Simulation summary

GGA-PBEsol predicts that a (010) slab of orthorhombic Sr2CuO3 (Immm, orthorhombic) (6.0 Å thin film) has an electron work function of 3.07 eV.

GGA-PBE gives monoclinic Au3AlGa2Te6 (Cm, monoclinic) a calculated bandgap of 0.00 eV.

r²SCAN gives a (111) slab of cubic VPt3 (Pm-3m, cubic) (13.6 Å thin film) a specific surface energy of 1.92 J/m².

AM05 gives rhombohedral CuZn (R-3m, rhombohedral) (remark: doubtful) a DOS near EF (about ±0.4 eV) of 0.248 states/eV per atom.

GGA-PBE predicts that the (110) surface of B2 RuTi (Pm-3m) (10.9 Å film) has a DOS near EF (about ±0.2 eV) of 0.695 states/eV per atom.

DFT-LDA predicts that trigonal TiSSe (P3m1, trigonal) has a DOS near EF (about ±0.2 eV) of 0.278 states/eV per atom.

GGA-PBE predicts that a (100) slab of monoclinic Sc3In2N5 (C2/m, monoclinic) (4.7 Å thin film) has a specific surface energy of 2.10 J/m².

TPSS gives monoclinic Au4Pb2As2PSb (Cm, monoclinic) (remark: doubtful: it includes the strain energy of another functional's geometry) a mixing energy relative to Au4Pb2P3Sb and Au4Pb2As3Sb in the Cm structure of 5.259 meV/atom.

GGA-PBE predicts that the (10-10) surface of LaPd2In (P63/mmc) (8.0 Å film) has a DOS near EF (about ±0.2 eV) of 0.667 states/eV per atom.

GGA-PBE predicts that the point defect V_Ge^0 (site 2 of 2) in monoclinic Ge2SiN4 (Cc, monoclinic) (calculated in a cell of 28 atoms) (remark: doubtful) has a highest spin magnetic moment among all atomic sites of 0.504 μ_B.

DFT-LDA predicts that a 2D slab of monoclinic CdHgCl4 (C2/m, monoclinic) (1 monolayer) has an IP of 7.82 eV.

PET-OMAD-S (machine-learned potential) gives trigonal AuCuSn2 (P-3m1, trigonal) a lowest zone-centre optic mode frequency (negative when imaginary) of 81.47 1/cm.

LAK gives the point defect Zr_Ba in monoclinic BaN2 (C2/c, monoclinic) (25% Zr doping) a DOS near EF (about ±0.4 eV) of 0.474 states/eV per atom.

r²SCAN predicts that the point defect v_Si^0 (site 2 of 2) in trigonal VWSi2C4 (P3m1, trigonal) (calculated in a cell of 32 atoms) has a DOS near EF (about ±0.4 eV) of 0.301 states/eV per atom.

GGA-PBEsol gives the (010) surface of PbSi3CGe3 (Cm) (7.7 Å film) an electron work function of 3.89 eV.

HSE06@PBE gives the (010) surface of InGa2AlP4 (Cm) (9.8 Å film) a calculated minimum vertical band gap of 2.427 eV.